Q: What does r2SCAN meta-GGA give for La2AuGa12 (No. 125)?
A: The La 5d partial density of states at the Fermi level per eV per La atom is 0.41, the La 4f partial density of states at the Fermi level per eV per La atom is 0.14, the Au 5d partial density of states at the Fermi level per eV per Au atom is 0.069, the Ga 4s partial density of states at the Fermi level per eV per Ga atom is 0.061 and the Ga 4p partial density of states at the Fermi level per eV per Ga atom is 0.17.

Task: estimate the r2SCAN meta-GGA result for Ba12SrPd7 (R-3).
Answer: Ba 5d partial density of states at the Fermi level per eV per Ba atom 0.44, Sr 4d partial density of states at the Fermi level per eV per Sr atom 0.20 and Pd 4d partial density of states at the Fermi level per eV per Pd atom 0.022

Q: What does r2SCAN meta-GGA give for B2 YbAg?
A: The Yb 5d partial density of states at the Fermi level per eV per Yb atom is 0.78, the Yb 4f partial density of states at the Fermi level per eV per Yb atom is 0.90 and the Ag 4d partial density of states at the Fermi level per eV per Ag atom is 0.044.

Task: estimate the r2SCAN meta-GGA result for U2Ir3Si5 (No. 72).
Answer: U 6d partial density of states at the Fermi level per eV per U atom 0.34, U 5f partial density of states at the Fermi level per eV per U atom 1.45, Ir 5d partial density of states at the Fermi level per eV per Ir atom 0.22 and Si 3p partial density of states at the Fermi level per eV per Si atom 0.13

Q: What does r2SCAN meta-GGA give for ZrCoNiGa (No. 216)?
A: The Zr 4d partial density of states at the Fermi level per eV per Zr atom is 0.29, the Co 3d partial density of states at the Fermi level per eV per Co atom is 0.097, the Ni 3d partial density of states at the Fermi level per eV per Ni atom is 0.13, the Ga 4s partial density of states at the Fermi level per eV per Ga atom is 0.005 and the Ga 4p partial density of states at the Fermi level per eV per Ga atom is 0.12.

Q: What does r2SCAN meta-GGA give for ZrPd (Cmcm)?
A: The Zr 4d partial density of states at the Fermi level per eV per Zr atom is 0.67 and the Pd 4d partial density of states at the Fermi level per eV per Pd atom is 0.11.

Q: What does r2SCAN meta-GGA give for Ba2RhIrZn6 (No. 166)?
A: The Ba 5d partial density of states at the Fermi level per eV per Ba atom is 1.01, the Rh 4d partial density of states at the Fermi level per eV per Rh atom is 0.33, the Ir 5d partial density of states at the Fermi level per eV per Ir atom is 0.20 and the Zn 3d partial density of states at the Fermi level per eV per Zn atom is 0.011.

Q: What does r2SCAN meta-GGA give for ZrMoSb4 (No. 8)?
A: The Zr 4d partial density of states at the Fermi level per eV per Zr atom is 0.12, the Mo 4d partial density of states at the Fermi level per eV per Mo atom is 0.12, the Sb 5s partial density of states at the Fermi level per eV per Sb atom is 0.003 and the Sb 5p partial density of states at the Fermi level per eV per Sb atom is 0.037.